Formula & Symmetry & Theory & Result \\
\hline
gamma′-V₂O₅ & - & r2SCAN & m*_DOS (electrons) 3.5 m₀; 300 K effective density of conduction-band states NC 1.6e+20 cm^-3; energy offset of the second conduction band from the first 0.00 eV; hole effective mass 2.6 m₀; density-of-states mass md* for holes 4.1 m₀; valence-band effective DOS at 300 K 2.1e+20 cm^-3 \\
KAg2AlF6 & R-3 & r2SCAN & m*_DOS (electrons) 0.57 m₀; 300 K effective density of conduction-band states NC 1.1e+19 cm^-3; energy offset of the second conduction band from the first 3.32 eV; density-of-states mass md* for holes 45 m₀; valence-band effective DOS at 300 K 7.5e+21 cm^-3; VB1–VB2 splitting 0.00 eV \\
PuHg₂CsCl₈ & P1̄ & r2SCAN+rVV10 & m*_DOS (electrons) 3.8 m₀; 300 K effective density of conduction-band states NC 1.8e+20 cm^-3; energy difference from the first conduction band to the next with the same spin 0.01 eV; energy offset to the CBM of the other spin channel 0.09 eV; density-of-states mass md* for holes 17 m₀; valence-band effective DOS at 300 K 1.8e+21 cm^-3 \\
PbRb₄O₄ & P1̄ & r2SCAN & m*_DOS (electrons) 0.52 m₀; 300 K effective density of conduction-band states NC 9.5e+18 cm^-3; energy offset of the second conduction band from the first 0.98 eV; hole effective mass 10 m₀; density-of-states mass md* for holes 7.7 m₀; valence-band effective DOS at 300 K 5.3e+20 cm^-3 \\